DFT results

Ca2Pd4InSn (space group P-3m1) was studied in r²SCAN, where its shear modulus G equals 32.4 GPa, its Young's modulus of elasticity equals 84.1 GPa, its Poisson ratio equals 0.30, its D_calc equals 7.42 g/cm^3, its B equals 63.9 GPa and its universal anisotropy index (5G_V/G_R + K_V/K_R − 6) equals 0.38.

Within r²SCAN, Ti2Ta4Al3C3 (space group C2/c) is found to have a K_0 of 186 GPa.

Within r²SCAN, NiRh2Te4 (space group C2/m) is found to have a net magnetic moment μ of 0.00 μ_B/atom.

Tm3Mn3Ga2Si (space group P-62m) was studied in r²SCAN, where its magnitude of C_Q(Ga) equals 11.0 MHz, its highest nuclear quadrupole resonance frequency of gallium equals 5.88 MHz, its V_zz(Si) equals -1.14 ×10²¹ V/m² and its silicon electric field gradient (EFG) asymmetry parameter equals 0.22.

Rb4IO5 (space group I4) was studied in r²SCAN, where its calculated band-gap energy equals 0.93 eV.

KV5Te8 (space group C2/m) was studied in r²SCAN+rVV10, where its 5p-projected electron count per Te site in the occupied bands equals 4.5 and its mean energy of the filled tellurium 5p states measured from the Fermi level equals -3.00 eV.

Within r²SCAN, Sc4NiCu2Al (space group R-3m) is found to have a shear modulus G of 41.2 GPa, a Young's modulus of elasticity of 108 GPa, a Poisson ratio of 0.31, a D_calc of 4.73 g/cm^3, a B of 95.6 GPa and a universal anisotropy index (5G_V/G_R + K_V/K_R − 6) of 0.60.

BaMnCuAs2 (space group I-4m2) was studied in r²SCAN, where its net magnetic moment μ equals 0.80 μ_B/atom.